DFT results

Crystal; Symmetry; System; Theory; Remark; Result
Nb2W intermetallic; -; slab cut parallel to the (001) plane, about 10 Å thick, with tantalum in place of the outermost niobium; GGA-PBEsol; -; "average nearest-neighbor distance 2.719 Å; vertical distance between the top and bottom atoms 7.872 Å; substituent–host nearest-neighbor distance in the film 2.696 Å"
lead(II) selenate; P2_1/c, No. 14; neutral missing lead atom, pure-element reservoirs, 24-atom supercell; HSE; -; ΔEf 6.93 eV
Y3PtIn3Sn2 intermetallic; P-62m, No. 189; -; GGA-PBEsol; -; "C33 133.8 GPa; C44 49.57 GPa; νH 0.312; aggregate compressional wave velocity VP 3.774 km s⁻¹; S-wave velocity of the polycrystalline material 1.973 km s⁻¹; Debye temperature (elastic) 229.0 K"
potassium tin bromide (K2SnBr4); C2/m, No. 12; (100) slab, 6.2 Å slab; HSEsol; -; VBM depth below vacuum 5.58 eV
ordered Si0.5Ge0.25Sn0.25 (100) surface; Fmm2, No. 42; 12.1 Å slab, dangling bonds saturated with H; r²SCAN; -; calculated band gap 0.78 eV
Ge2S3Sn4Te3; Pm, No. 6; neutral hydrogen interstitial, pure-element reservoirs, 24-atom supercell; HSE; doubtful: it includes the strain energy of another functional's geometry; ΔEf 1.37 eV
MgIrZn intermetallic; -; slab cut parallel to the (110) plane, thickness ≈ 9 Å; HSE; -; workfunction 4.32 eV
MnAl2; Fddd; (010) surface, 3.9 Å film; r²SCAN; doubtful; E_surf 1.62 J m⁻²
Ta4ScV7 intermetallic; C222_1, No. 20; middle pair; GGA-PBEsol; doubtful: the cell, or its vacuum, may be too small for this result; pair interaction energy E_int (negative values indicate attraction) -0.282 eV
La2GaSb4; P-4m2; neutral La vacancy, 28-atom cell, from the pure elements; r²SCAN; -; ΔEf 3.74 eV
Sr3RhN3; P63/m; (0001) surface, 10.5 Å film; CHGNet 0.3.0 (machine-learned potential); -; E_surf 0.23 J m⁻²
MgAu2Ga; P63/mmc; (10-10) surface, 3.8 Å film; PET-OMat-S (machine-learned potential); -; E_surf 1.04 J m⁻²
BiBrCl5InRb2; P1, No. 1; -; GGA-PBEsol; -; effective mass of electrons 0.43 m₀
Ni2AuZn intermetallic; P4/mmm, No. 123; neutral zinc-on-gold antisite, pure-element reservoirs, 32-atom supercell; SevenNet-0 (machine-learned potential); -; ΔEf -0.62 eV
SrAuP; P-6m2; -; r²SCAN; -; E_form -1.03 eV/atom
MnRu3 intermetallic; Pmmn, No. 59; -; PET-OMat-S (machine-learned potential); without LO-TO splitting; highest Γ-point phonon frequency 257 cm⁻¹
L10 IrNb; -; scandium at the niobium position, substitution level 1/16; GGA-PBEsol; -; average DOS within approximately ±0.4 eV of the Fermi level 0.833 states/eV per atom
Sc6IrAg5; Immm; neutral Ag-on-Sc antisite (next to 7 Ag, 1 Ir and 6 Sc), 24-atom cell; r²SCAN; -; average DOS within approximately ±0.4 eV of the Fermi level 0.674 states/eV per atom
C2N3Ta5; Cm, No. 8; niobium at the tantalum position (site 5 of 5), substitution level 1/15; r²SCAN; -; energy of substitution 0.03 eV
BaPdZn2 intermetallic; R3m, No. 160; mercury at the zinc position (site 2 of 2), substitution level 1/16; HSE; -; average DOS within approximately ±0.4 eV of the Fermi level 0.438 states/eV per atom
IrO2; Pa-3; Se substituting for O, 1 in 16; GGA-PBEsol; -; energy of substitution 3.56 eV
barium metaniobate; Pbam, No. 55; lead at the niobium position, Pb doping level: 25%; r2SCAN+rVV10; doubtful; net spin magnetization integrated over the cell 1 μB
Y5PdIn4 intermetallic; P4/mmm, No. 123; (101) slab, 6.9 Å slab; HSEsol; -; workfunction 3.68 eV
scheelite lutetium vanadate (101) surface; -; 9.0 Å slab; r²SCAN; -; E_surf 1.12 J m⁻²